First-principles data

formula & symmetry & system & method & remark & result \\
\hline
hexagonal Ag1 As2 Au1 Ca2 & #187 & (11$\bar{2}$0) facet, film thickness 6.6 Å & DFT (LDA) & - & computed band gap 0.00 eV \\
trigonal Al2 Ge2 Yb1 & #164 & neutral aluminum-on-ytterbium antisite defect, pure-element reservoirs, 30-atom supercell & DFT (PBEsol) & - & formation energy 2.88 eV \\
hexagonal Au1 In3 Pd5 & #193 & neutral palladium vacancy (11-fold site), pure-element reservoirs, 36-atom supercell & r²SCAN+SOC & doubtful: it includes the strain energy of another functional's geometry & formation energy 0.55 eV \\
rhombohedral Al2 N3 Ti5 & #166 & - & r²SCAN+rVV10 & - & density of states within about 0.4 eV of the Fermi level 0.436 states/eV per atom \\
NiWO4 & P2/c & As substituting for O (next to 2 Ni and 1 W), 1 in 16 & hybrid DFT (HSE06) & not the ground state & lattice constant a 4.686 Å; lattice constant b 5.794 Å; lattice constant c 5.033 Å; mean distance from the doped site to its 3 nearest neighbours 2.162 Å; change in volume per atom 5.822 % \\
Sc3Cu2Ga3 & Cmcm & Sn substituting for Ga (10-fold site), 1 in 18 & hybrid DFT (HSE06) & doubtful: it includes the strain energy of another functional's geometry & substitution energy 0.15 eV \\
orthorhombic Ge1 S2 & #43 & bromine at the sulfur position (site 1 of 3), 1/24 substitution & DD-r²SCANH & - & computed gap between filled and empty levels 2.369 eV; net spin moment of the cell 1 μB; largest spin moment on one atom 0.234 μB \\
Sc3MoN4 & P2/c & neutral Mo vacancy, 32-atom cell & DFT (LDA) & - & density of states within about 0.4 eV of the Fermi level 0.213 states/eV per atom \\
rhombohedral Ag1 Mg1 Sr1 Zn1 & #160 & - & WC & doubtful: it includes the strain energy of another functional's geometry & formation energy -0.20 eV per atom \\
tetragonal Co1 La2 N1 Ni1 & #123 & - & DFT (PBEsol) & - & density of states within about 0.4 eV of the Fermi level 0.651 states/eV per atom \\
rhombohedral Ag2 As2 Ca1 Li2 & #166 & (10$\bar{1}$1) facet, film thickness 11.2 Å & HISS & - & computed smallest direct gap 0.872 eV \\
K2NiF4-type Ba$_2$ZrO$_4$ & - & germanium at the oxygen position (next to 1 Zr), 1/20 substitution & DFT (r2SCAN) & - & substitution energy 8.27 eV \\
Hf5IrGa2 & Fmmm & neutral Ir vacancy, 32-atom cell, from the pure elements & hybrid DFT (HSE06) & doubtful: it includes the strain energy of another functional's geometry & formation energy 4.21 eV \\
CdHgZn3Te5 & R3m & - & PET-OMat-S (machine-learned potential) & - & shear modulus (Hill average) 17.18 GPa; Young's modulus (Hill average) 44.75 GPa; elastic constant C11 63.04 GPa; elastic constant C12 25.10 GPa; elastic constant C13 22.60 GPa; elastic constant C33 73.84 GPa \\
trigonal Hg1 Ir2 O6 & #162 & neutral mercury-on-iridium antisite defect, simulation box of 27 atoms & DFT (PBEsol) & - & density of states within about 0.4 eV of the Fermi level 0.698 states/eV per atom; net spin moment of the cell 0.001 μB; largest spin moment on one atom 0.000 μB \\
tetragonal Co1 Mn1 Zn2 & #99 & neutral cobalt vacancy, simulation box of 32 atoms & DFT (r2SCAN) & - & mean outward shift of the defect site's first shell of neighbours -0.010 Å; largest shift of a host atom 0.197 Å \\